Computed values

Calculations on NiCsO2 (I-42d, tetragonal) with HSE06 hybrid DFT yield a formation enthalpy of -1.17 eV/atom.
With r2SCAN+rVV10, we obtain for Ni2YLaTe5 (P2/m, monoclinic) a formation enthalpy of -0.85 eV/atom.
Calculations on AuCuAgNaS2 (I-4m2, tetragonal) with r2SCAN meta-GGA yield a formation enthalpy of -0.42 eV/atom.
Calculations on Nb3TiO6 (R-3, rhombohedral) with r2SCAN+U+rVV10 yield a formation enthalpy of -2.82 eV/atom.
Calculations on Cr3TiEuAs5 (P3m1, trigonal) with r2SCAN meta-GGA yield a formation enthalpy of -0.73 eV/atom.
Calculations on Rh3La2C2 (P1, triclinic) with r2SCAN meta-GGA yield a formation enthalpy of -0.50 eV/atom.
With r2SCAN meta-GGA, we obtain for Cr2WV (Pmma, orthorhombic) a formation enthalpy of -0.02 eV/atom.
Calculations on Cu2OsTi8Te (P-1, triclinic) with HSE06+D3 yield a formation enthalpy of -0.25 eV/atom.
Calculations on Pd13Ni3Te2 (C2/m, monoclinic) with r2SCAN meta-GGA yield a formation enthalpy of -0.11 eV/atom.
Calculations on CuBe3O4 (I-42m) with r2SCAN+U yield a formation enthalpy of -2.32 eV/atom.
Calculations on NiAs2S4 (Pnma, orthorhombic) with r2SCAN+rVV10 yield a formation enthalpy of -0.25 eV/atom.
With r2SCAN meta-GGA, we obtain for BiPd6 (R-3m, rhombohedral) a formation enthalpy of -0.13 eV/atom.